Simulation summary

According to r2SCAN+rVV10, the band of the Ga-O stretch of OH bonded to Ga (one mode per cell) at the reacting site after the step O-SiH2(NHtBu)* + H2O → O-SiH2(OH)* + tBuNH2 (earlier: SiH2(NHtBu)2 binds at O-H and loses NHtBu as tBuNH2) on amorphous InGaZnO4 slab bearing 6.9 OH per square nanometer of surface (1.2 nm² surface cell) (remark: one small patch, and a learned potential made the glass; the product may have lower forms) has an average length of the stretching bonds of 1.822 Å and a Cartesian interatomic force constant along the bond of 16.6 eV/Å².
According to r2SCAN+rVV10, a bilayer of WSiGeN4 (N-Ge-N-W-N-Si-N from the bottom) on MoSi2N4 sliding from AbBcBbA BcCaCcB to AbBcBbA CaAbAaC stacking (stacking notation starts at the bottom, capitals mark anions, common in-plane lattice imposed on the layers) (remark: not checked against measurements) has an interlayer binding energy (in AbBcBbA BcCaCcB stacking) of 27.31 meV/Å², a sliding barrier (out of AbBcBbA BcCaCcB stacking) of 15.87 meV per unit cell, a sliding barrier per area (out of AbBcBbA BcCaCcB stacking) of 2.154 meV/Å², a sliding barrier (out of AbBcBbA CaAbAaC stacking) of 11.82 meV per unit cell and a peak interlayer shear stress (out of AbBcBbA BcCaCcB stacking) of 613 MPa.
At the r2SCAN ΔSCF level, a Zn atom (neighbours O at 1.94, 1.99, 2.01, 2.04 and 2.41 Å; nearest metal Ga at 2.77 Å; 3.93 Å from the defect) at interstitial H (charge +1; as a hydroxyl; nearest metals Ga at 2.5 Å, Ga at 2.6 Å, Ga at 2.6 Å, Ga at 2.7 Å and Ga at 3.3 Å) in a-Ga-Zn-O (cation ratio Ga:Zn = 5:1) (remark: not checked against measurements; a learned potential made the glass; includes a lasting rearrangement of the glass; without the cell's charged background, about 0.2 eV higher per unit of positive charge) shows a zinc 2p core-level binding energy minus its mean value in the film without defects of -0.46 eV.
According to r2SCAN+rVV10, an S atom (in SH; bonded to H, and to 2 Ti of the surface) of the adsorbed product of the step H2S → SH* + H* (H2S dissociates at a bond to H) on clean TiN(100) (coverage = 0.86/nm2) (remark: the product may have lower forms) has a sulfur–hydrogen bond length of 1.35 Å, a shortest S(adsorbate)–Ti(surface) bond length of 2.64 Å, a S-Ti bond length to surface (max) of 2.65 Å and a vertical position with respect to the top non-H surface atom prior to adsorption of 2.2 Å.
According to PBEsol on HSE06 geometries, S on Ge's site next to a vacancy of Ge in diamond-cubic Ge (Fd-3m) (at the measured lattice, charge +1, spin 1/2, about Cs symmetry, nucleus: Ge with 4 Ge at 2.44 to 2.47 Å, 4.19 Å from the atom with the most spin, mean of 2 alike) (remark: probably depends on the cell's size; sensitive to the k-mesh) has an atomic spin population (Voronoi partitioning) of 0.031 electrons.
According to r²SCAN, an O atom (bonded to 4 In; 2.74 Å from the defect) at interstitial H (charge -1; as a hydroxyl; nearest metals In at 2.6 Å, In at 2.7 Å, In at 2.7 Å, In at 2.7 Å and In at 2.9 Å) in amorphous In2O3 (remark: not checked against measurements; a learned potential made the glass; it may ionize in a larger cell; metals trap two of the electrons, and in HSE06 such forms are almost never as stable as charge +1; without the cell's charged background, about 0.2 eV higher per unit of positive charge; with the core hole its sign may differ) has an O 1s XPS binding energy shift (initial-state approximation) referenced to the mean of all O sites in the defect-free film of 0.06 eV and a change in the atom's initial-state O 1s binding energy on introducing the defect of 0.19 eV.
According to r2SCAN+rVV10, a shorted metal-ferroelectric-metal structure of Pca2_1 Hf0.5Zr0.5O2(001) with Ti-terminated TiN(111) as top and bottom electrodes (8 cation planes thick, ordered alloy, rock-salt TiN strained to fit the film, abrupt single-domain model, polarization counted from cubic fluorite, with Nb in place of all the outermost cations and 1/2 O added for each outermost cation at its top interface, polarized away from the top interface, planes counted from the interface that the polarization points away from) (remark: not checked against measurements; the film became distorted at an interface) has an electronic density of states D(EF) in cation layer 7 of 0.045 per eV per cation and an electronic density of states D(EF) in cation layer 8 of 0.33 per eV per cation.
According to r²SCAN, substitutional Y on the Al site next to an O vacancy in α-aluminium oxide (most stable geometry for each charge state) (remark: the supercell may bias an open shell's anisotropy; not checked against measurements) has a min eig(Pij), elastic dipole tensor, q = +1, EF − E_VBM = 0 (positive for expansion) of 12.2 eV, an intermediate principal component of the defect elastic dipole in charge state +1, Fermi energy at the valence-band maximum, positive for a defect that expands the host of 15.7 eV and a largest elastic dipole eigenvalue at charge +1, Fermi energy at the valence-band maximum (positive if the lattice expands) of 18.2 eV.
At the rev-vdW-DF2 level, SiH2I2 adsorbed on Ru/Si-terminated CsCl-type RuSi(110) precovered with 3.1 PF3 per nm² (supercell area of 0.97 nm²) (remark: this method missed its lab check on clean surfaces; it may split as it lands) shows a ΔE_ads (negative for stable adsorption) of -0.85 eV and a change in adsorption energy relative to the clean surface (positive = weaker binding) of 1.04 eV.
At the transition-state theory on r2SCAN+rVV10 level, one CH4 molecule in GeSe2 with an amorphous structure (at the migration bottleneck of one glass model, centred 2.13 Å from the nearest atom before gas insertion, tightest contact 2.56 Å from guest H to host Se) (remark: not checked against measurements; a learned potential made the glass; uncertain by an order of magnitude or more; a real film may be far more permeable) shows a log₁₀ gas permeability in mol·m/(m²·s·Pa), that cell, dilute limit, 25 °C of -30.0, a log₁₀ gas permeability in mol·m/(m²·s·Pa), that cell, dilute limit, 200 °C of -24.3 and a log₁₀ gas permeability in mol·m/(m²·s·Pa), that cell, dilute limit, 400 °C of -21.4.
At the r²SCAN level, an added strontium atom in sp²-hybridized amorphous BN (defect charge +2, ensemble average over cells) (remark: the glass is a bond-switching model) shows a QTAIM charge of Sr at the transition state of migration of 1.58 e, a total magnetic moment at the transition state of migration of 0.0 μB, a distance from Sr to its nearest atom at the transition state of migration of 2.48 Å and a strain energy of the amorphous host at the migration saddle point of -0.01 eV.
According to RPBE//rev-vdW-DF2, the reaction Hf(NH3)CpCl2* → HfCpCl2* + NH3* on Hf/N-terminated HfN(100) has an activation barrier relative to the adsorbed reactant of 0.10 eV.